Calculated properties

According to ωB97M-V//ωB97X-D3(BJ), gaseous GaMe(OMe)2 (name: dimethoxo(methyl)gallium) has a Ga 4p contribution to the orbital occupied by the extra electron at the optimized anion geometry of 37 %, a Ga 4s contribution to the orbital occupied by the extra electron at the optimized anion geometry of 24 %, an O 2p contribution to the orbital occupied by the extra electron at the optimized anion geometry of 13 %, a C 2p contribution to the orbital occupied by the extra electron at the optimized anion geometry of 9 %, a H 1s contribution to the orbital occupied by the extra electron at the optimized anion geometry of 4 % and a proportion of the additional electron's orbital in the relaxed negative ion not described by the free atoms' occupied shells of 10 %.
According to ωB97M-V//ωB97X-D3(BJ), gaseous GaMe(hfac) (name: (hexafluoroacetylacetonato)(methyl)gallium) (remark: a ground state's spin is unsure) has a Ga 4p contribution to the orbital occupied by the extra electron at the optimized anion geometry of 34 %, a Ga 4s contribution to the orbital occupied by the extra electron at the optimized anion geometry of 28 %, a C 2p contribution to the orbital occupied by the extra electron at the optimized anion geometry of 14 %, an O 2p contribution to the orbital occupied by the extra electron at the optimized anion geometry of 10 %, a proportion of the additional electron's orbital in the relaxed negative ion not described by the free atoms' occupied shells of 7 % and an RMS orbital radius of the additional electron in the relaxed negative ion of 2.0 Å.
At the ωB97M-V//ωB97X-D3(BJ) level, gaseous Ga(SiH3)3 (name: tris(silyl)gallium) shows a Ga 4p contribution to the orbital occupied by the extra electron at the optimized anion geometry of 62 %, a H 1s contribution to the orbital occupied by the extra electron at the optimized anion geometry of 13 %, a Ga 4s contribution to the orbital occupied by the extra electron at the optimized anion geometry of 8 %, a Si 3p contribution to the orbital occupied by the extra electron at the optimized anion geometry of 6 %, a proportion of the additional electron's orbital in the relaxed negative ion not described by the free atoms' occupied shells of 10 % and an RMS orbital radius of the additional electron in the relaxed negative ion of 2.2 Å.
At the ωB97M-V//ωB97X-D3(BJ) level, gaseous GaHMeCl (name: chlorohydrido(methyl)gallium) shows a Ga 4p contribution to the orbital occupied by the extra electron at the optimized anion geometry of 52 %, a Ga 4s contribution to the orbital occupied by the extra electron at the optimized anion geometry of 19 %, a H 1s contribution to the orbital occupied by the extra electron at the optimized anion geometry of 8 %, a Cl 3p contribution to the orbital occupied by the extra electron at the optimized anion geometry of 7 %, a C 2p contribution to the orbital occupied by the extra electron at the optimized anion geometry of 5 % and a proportion of the additional electron's orbital in the relaxed negative ion not described by the free atoms' occupied shells of 8 %.
According to ωB97M-V//ωB97X-D3(BJ), gaseous Ga(GeH3)Cl2 (name: dichloro(germyl)gallium) has a Ga 4p contribution to the orbital occupied by the extra electron at the optimized anion geometry of 32 %, a Ga 4s contribution to the orbital occupied by the extra electron at the optimized anion geometry of 25 %, a Cl 3p contribution to the orbital occupied by the extra electron at the optimized anion geometry of 16 %, a Ge 4p contribution to the orbital occupied by the extra electron at the optimized anion geometry of 9 %, a H 1s contribution to the orbital occupied by the extra electron at the optimized anion geometry of 6 % and a proportion of the additional electron's orbital in the relaxed negative ion not described by the free atoms' occupied shells of 9 %.
According to ωB97M-V//ωB97X-D3(BJ), gaseous GaHMe2 (name: hydridodimethylgallium) (remark: the ion is at best metastable) has a Ga 4p contribution to the orbital occupied by the extra electron at the optimized anion geometry of 64 %, a Ga 4s contribution to the orbital occupied by the extra electron at the optimized anion geometry of 13 %, a H 1s contribution to the orbital occupied by the extra electron at the optimized anion geometry of 8 %, a C 2p contribution to the orbital occupied by the extra electron at the optimized anion geometry of 5 %, a proportion of the additional electron's orbital in the relaxed negative ion not described by the free atoms' occupied shells of 9 % and an RMS orbital radius of the additional electron in the relaxed negative ion of 2.3 Å.
According to ωB97M-V//ωB97X-D3(BJ), gaseous Ga(NCO) (name: (isocyanato)gallium) has a Ga 4p contribution to the orbital occupied by the extra electron at the optimized anion geometry of 96 % and an RMS orbital radius of the additional electron in the relaxed negative ion of 2.7 Å.
According to ωB97M-V//ωB97X-D3(BJ), gaseous GaH2F (name: fluorodihydridogallium) has a Ga 4p contribution to the orbital occupied by the extra electron at the optimized anion geometry of 63 %, a Ga 4s contribution to the orbital occupied by the extra electron at the optimized anion geometry of 17 %, a H 1s contribution to the orbital occupied by the extra electron at the optimized anion geometry of 11 %, a F 2p contribution to the orbital occupied by the extra electron at the optimized anion geometry of 5 %, a proportion of the additional electron's orbital in the relaxed negative ion not described by the free atoms' occupied shells of 5 % and an RMS orbital radius of the additional electron in the relaxed negative ion of 2.0 Å.
According to ωB97M-V//ωB97X-D3(BJ), gaseous Ga(MeCp)Me2 (name: dimethyl(methylcyclopentadienyl)gallium) has a Ga 4p contribution to the orbital occupied by the extra electron at the optimized anion geometry of 48 %, a Ga 4s contribution to the orbital occupied by the extra electron at the optimized anion geometry of 17 %, a C 2p contribution to the orbital occupied by the extra electron at the optimized anion geometry of 17 %, a H 1s contribution to the orbital occupied by the extra electron at the optimized anion geometry of 6 %, a proportion of the additional electron's orbital in the relaxed negative ion not described by the free atoms' occupied shells of 8 % and an RMS orbital radius of the additional electron in the relaxed negative ion of 2.4 Å.
According to ωB97M-V//ωB97X-D3(BJ), gaseous GaH2Br (name: bromodihydridogallium) has a Ga 4p contribution to the orbital occupied by the extra electron at the optimized anion geometry of 57 %, a Ga 4s contribution to the orbital occupied by the extra electron at the optimized anion geometry of 17 %, a H 1s contribution to the orbital occupied by the extra electron at the optimized anion geometry of 11 %, a Br 4p contribution to the orbital occupied by the extra electron at the optimized anion geometry of 9 %, a proportion of the additional electron's orbital in the relaxed negative ion not described by the free atoms' occupied shells of 6 % and an RMS orbital radius of the additional electron in the relaxed negative ion of 2.0 Å.